1. Ti2CN (10-10) surface [#166], 4.3 Å thick film: GGA-PBEsol surface energy σ 4.12 J m-2
2. AlSb (1 1 0) surface, 6.5 Å thick film: vdW-DF-C09 (remark: doubtful: it includes the strain energy of another functional's geometry) surface energy σ 0.80 J m-2
3. TiAl2 (0 1 0) surface [#65], 17.9 Å thick film: SevenNet-l3i5 (machine-learned potential) surface energy σ 1.45 J m-2
4. Ag3Pt (1 1 1) surface [#221], 4.6 Å thick film: GGA-PBE (remark: doubtful: it includes the strain energy of another functional's geometry) surface energy σ 0.90 J m-2
5. GaBP2 (11-20) surface [#160], 5.3 Å thick film: PET-OMat-S (machine-learned potential) surface energy σ 0.73 J m-2
6. TiRhCoAl (1 1 0) surface [#99], 8.5 Å thick film: PET-OMAD-S (machine-learned potential) surface energy σ 1.79 J m-2
7. AlBN2 (11-20) surface [#156], 8.6 Å thick film: r²SCAN surface energy σ 1.10 J m-2
8. Ag2Ni3Sn2 (0 1 0) surface [#8], 10.0 Å thick film: r²SCAN surface energy σ 1.14 J m-2